DFT results

1. LaYPtAu (Amm2): r²SCAN mean Bader basin volume (La) 21.8 Å³, mean Bader basin volume (Y) 16.4 Å³, mean Bader basin volume (Pt) 31.1 Å³, mean Bader basin volume (Au) 29.6 Å³
2. Cu$_3$Se$_4$Ti (P$\bar{4}$3m): r²SCAN states at the Fermi level 1.10 per eV per atom
3. YCrMoO6 (P-31c): r2SCAN+U field gradient Vzz (Y) -1.93 ×10²¹ V/m², field gradient's asymmetry (Y) 0.00, field gradient Vzz (Cr) -0.154 ×10²¹ V/m², field gradient's asymmetry (Cr) 0.00, quadrupole coupling size (Cr) 0.559 MHz, highest NQR line (Cr) 0.279 MHz
4. LaNi5Zn7 (Imm2): r²SCAN mean Bader basin volume (La) 19.7 Å³, mean Bader basin volume (Ni) 13.3 Å³, mean Bader basin volume (Zn) 13.5 Å³
5. CaNiSnO(PO4)2 (Pnma): r2SCAN+U electrons per atom (filled shells, Ni 3d) 8.2, band centre from the valence band top (filled shells, Ni 3d) -2.24 eV, electrons per atom (filled shells, Sn 5s) 0.6, band centre from the valence band top (filled shells, Sn 5s) -7.84 eV, electrons per atom (filled shells, Sn 5p) 0.9, band centre from the valence band top (filled shells, Sn 5p) -5.59 eV
6. AsO$_4$Pt (I4$_1$md): r²SCAN interband ε2 (0.5 eV) 27, interband ε2 (0.75 eV) 16, interband ε2 (1 eV) 12, interband ε2 (1.25 eV) 10, interband ε2 (1.5 eV) 5.6, interband ε2 (2 eV) 7.8
7. Co$_2$TaTi$_3$ (P4/mmm): r²SCAN bulk modulus 159 GPa
8. V7Mo3Cr2 (I4/mmm): r²SCAN formation energy -0.04 eV per atom
9. AgNbRb$_2$Se$_4$ (Fddd): r2SCAN+rVV10 energy above hull 0.0 meV/atom, cohesive energy 3.88 eV/atom, density 4.52 g/cm³
10. AsCa (P6$_3$/mmc): r2SCAN+rVV10 states at the Fermi level 0.23 per eV per atom
11. Au$_3$Sn$_4$U$_3$ (I$\bar{4}$3d): r²SCAN states at the Fermi level 0.59 per eV per atom
12. half-Heusler LuPtSb: r²SCAN elastic constant (C11) 181 GPa, elastic constant (C12) 81.2 GPa, elastic constant (C44) 61.1 GPa
13. CdP4 (P21/c): r²SCAN field gradient Vzz (Cd) 11.9 ×10²¹ V/m², field gradient's asymmetry (Cd) 0.61
14. Al$_4$Cr$_2$O$_{12}$Zn$_3$ (C2/m): r2SCAN+U electron density of states mass 1.2 m_e, effective density of conduction states at 300 K 3.3e+19 per cm³, distance to the next conduction band of its spin 0.12 eV, distance to the conduction bottom of the other spin 0.11 eV, hole mass 7.3 m_e, hole density of states mass 6.5 m_e
15. AlSiPS (P3m1): r2SCAN+rVV10 elastic constant (C11) 148 GPa, elastic constant (C12) 32.8 GPa, elastic constant (C13) 10.8 GPa, elastic constant (C33) 29.3 GPa, elastic constant (C44) 7.1 GPa, elastic constant (C14) -4.3 GPa
16. AlFe$_2$Ge (Pm$\bar{3}$m): r²SCAN states at the Fermi level per eV per atom of its element (Fe 3d) 0.61, states at the Fermi level per eV per atom of its element (Al 3p) 0.073, states at the Fermi level per eV per atom of its element (Ge 4s) 0.006, states at the Fermi level per eV per atom of its element (Ge 4p) 0.067